Computed values

ordered CdS0.6Se0.2Te0.2 in #44 was studied in DFT-r2SCAN, where its volume equals 27.9 Å³ per atom.